{"compound": "trigonal SnCu2BaS4", "space_group": "P3_121, trigonal", "system": "Va_Sn", "method": "r2SCAN with HSE06 band edges", "remark": "further charges may be stable", "unpaired electron count at charge +2": 0.00, "unpaired electron count at charge +1": 1, "unpaired electron count at charge -1": 1, "unpaired electron count at charge -2": 0.00}
{"compound": "tetragonal TaCu2AgSe4", "space_group": "P-42m, tetragonal", "system": "Va_Se", "method": "r2SCAN+rVV10 with HSE06 band edges", "unpaired electron count at charge +1": 1, "unpaired electron count at charge 0": 0.00, "unpaired electron count at charge -1": 1}
{"compound": "CdAlSbS", "space_group": "R3m", "system": "Mg on Al's site", "method": "r2SCAN+rVV10 with HSE06 band edges", "unpaired electron count at charge 0": 1, "unpaired electron count at charge -1": 0.00}
{"compound": "Y3Ga5O12", "space_group": "Ia-3d", "system": "O vacancy", "method": "r2SCAN with HSE06 band edges", "remark": "further charges may be stable", "unpaired electron count at charge +2": 0.00, "unpaired electron count at charge +1": 1, "unpaired electron count at charge 0": 0.00}
{"compound": "beta-V2Mg2O7", "system": "Va_O, site 2i at 0.32 0.26 0.23", "method": "r2SCAN with HSE06 band edges", "remark": "further charges may be stable", "unpaired electron count at charge +2": 0.00, "unpaired electron count at charge +1": 1}
{"compound": "double perovskite ScBa2SbO6", "system": "Mg_Sc", "method": "r2SCAN with HSE06 band edges", "remark": "further charges may be stable", "unpaired electron count at charge 0": 1, "unpaired electron count at charge -1": 0.00}
{"compound": "Ca2Al2O5", "space_group": "Fmmm", "system": "interstitial O", "method": "r2SCAN with HSE06 band edges", "remark": "further charges may be stable", "unpaired electron count at charge 0": 0.00, "unpaired electron count at charge -1": 1, "unpaired electron count at charge -2": 0.00}
{"compound": "tetragonal CuSrSF", "space_group": "P4/nmm, tetragonal", "system": "Mg_Cu", "method": "r2SCAN with HSE06 band edges", "unpaired electron count at charge +1": 0.00, "unpaired electron count at charge 0": 1, "unpaired electron count at charge -1": 0.00}
{"compound": "monoclinic ZrK2Ge2O7", "space_group": "C2/c, monoclinic", "system": "Ge_Zr", "method": "r2SCAN with HSE06 band edges", "remark": "further charges may be stable", "unpaired electron count at charge +1": 1, "unpaired electron count at charge 0": 0.00}
{"compound": "rhombohedral MgCsH3", "space_group": "R-3m, rhombohedral", "system": "Cs_i", "method": "r2SCAN with HSE06 band edges", "remark": "further charges may be stable", "unpaired electron count at charge +1": 0.00, "unpaired electron count at charge 0": 1}
{"compound": "monoclinic InMg2AgSe4", "space_group": "Cm, monoclinic", "system": "Ag_Mg, site 2a at 0.23 0 0.58", "method": "r2SCAN+rVV10 with HSE06 band edges", "remark": "further charges may be stable", "unpaired electron count at charge 0": 1, "unpaired electron count at charge -1": 0.00}
{"compound": "orthorhombic perovskite ZrCaS3", "system": "Eu_Ca", "method": "r2SCAN with HSE06 band edges", "remark": "Its formation energy is below zero at every Fermi level, so either the crystal takes up this defect in bulk, or a competing phase that would limit it isn't listed", "unpaired electron count at charge +1": 6, "unpaired electron count at charge 0": 7}